When a (100)-oriented Ag₂CdGeS₄ surface (space group I4̄2m) (film 13.9 angstroms in thickness) is calculated with PET-MAD-S 1.6 (machine-learned potential), the surface energy per unit area is 0.67 J m-2.
When a (100)-oriented In₄GaAsSb₄ surface (space group Imm2) (film 9.0 angstroms in thickness) is calculated with DFT-r2SCAN, the surface energy per unit area is 0.46 J m-2.
When a (010)-oriented anticotunnite lithium oxide surface (film 9.3 angstroms in thickness) is calculated with DFT-PBEsol, the surface energy per unit area is 0.87 J m-2.
When a (112̄0)-oriented Ge₅S₂Se₂Te surface (space group R3m) (film 7.8 angstroms in thickness) is calculated with DFT (LDA) (remark: doubtful: it includes the strain energy of another functional's geometry), the surface energy per unit area is 0.44 J m-2.
When the (11-20) surface of MgCd2HgTe4 (space group R3m) (11.5 Å film) is calculated with WC (remark: doubtful: it includes the strain energy of another functional's geometry), the surface energy per unit area is 0.30 J m-2.
We ran DFT-r2SCAN on a (010)-oriented VPd₅ surface (space group Cmmm) (film 11.4 angstroms in thickness) and found that its surface energy per unit area is 1.50 J m-2.
When a (110)-oriented Sc₂ZrPd surface (space group P4/mmm) (film 7.0 angstroms in thickness) is calculated with DFT-PBEsol, the surface energy per unit area is 1.42 J m-2.
We ran PET-OMAD-S+D3(BJ) (machine-learned potential) on a (010)-oriented lithium aluminum selenide surface (space group Pna2₁) (film 16.5 angstroms in thickness) and found that its surface energy per unit area is 0.72 J m-2.
When a (010)-oriented MgCdTe₂ surface (space group Cm) (film 11.4 angstroms in thickness) is calculated with HSE03 (remark: doubtful: it includes the strain energy of another functional's geometry), the surface energy per unit area is 0.29 J m-2.
When a (110)-oriented Sr₂CdSb₂ surface (space group Cmc2₁) (film 9.1 angstroms in thickness) is calculated with r2SCAN+SOC (remark: doubtful: it includes the strain energy of another functional's geometry), the surface energy per unit area is 0.76 J m-2.
When a (110)-oriented chalcopyrite BeGeN₂ surface (film 7.4 angstroms in thickness) is calculated with r2SCAN+SOC (remark: doubtful: it includes the strain energy of another functional's geometry), the surface energy per unit area is 2.34 J m-2.
When a (112̄0)-oriented V₃Cr₄ surface (space group R3m) (film 10.1 angstroms in thickness) is calculated with HISS (remark: doubtful: it includes the strain energy of another functional's geometry), the surface energy per unit area is 3.52 J m-2.
We ran GAM on the (100) surface of WMo2O6 (space group P42/mnm) (4.9 Å film) (remark: doubtful: it includes the strain energy of another functional's geometry) and found that its surface energy per unit area is 1.12 J m-2.
We ran MS2 on a (100)-oriented Sr₄Sb₂O surface (space group I4mm) (film 12.3 angstroms in thickness) (remark: doubtful: it includes the strain energy of another functional's geometry) and found that its surface energy per unit area is 0.79 J m-2.
When a (001)-oriented Pd₃Ag₂Sn surface (space group P2/m) (film 20.8 angstroms in thickness) is calculated with DFT-PBEsol, the surface energy per unit area is 1.12 J m-2.
We ran DFT (LDA) on a (100)-oriented CaPtGeSi₂ surface (space group I4mm) (film 8.5 angstroms in thickness) (remark: doubtful: it includes the strain energy of another functional's geometry) and found that its surface energy per unit area is 1.08 J m-2.